rVV10 gives tetragonal Mg-Sc-Al compound Mg3Sc4Al (No. 123) a formation enthalpy of -0.15 eV per atom.
r²SCAN gives orthorhombic Ag4 Al2 Ga1 In1 S8 (No. 38) a formation enthalpy of -0.73 eV per atom.
HSE06 predicts that tetragonal Cs2MnBr4 (cesium tetrabromomanganate(II)) (No. 139) (remark: not the ground state) has a formation enthalpy of -1.74 eV per atom.
HSE06 predicts that ReMoPBi3 (Cm) has a formation enthalpy of 0.36 eV per atom.
PBEsol gives monoclinic bismuth ruthenium titanium oxide (Bi3RuTi2O9) (No. 12) a formation enthalpy of -1.73 eV per atom.
RPA@r2SCAN predicts that trigonal C1 Se1 Ta2 Te1 (No. 156) has a formation enthalpy of -0.74 eV per atom.
SevenNet-0 (machine-learned potential) gives rhombohedral Nb-W-Co-Cu compound NbWCo9Cu (No. 160) a formation enthalpy of 0.02 eV per atom.
SCAN predicts that orthorhombic Mg-La-Sn compound Mg2La3Sn (No. 65) (remark: doubtful: it includes the strain energy of another functional's geometry) has a formation enthalpy of -0.41 eV per atom.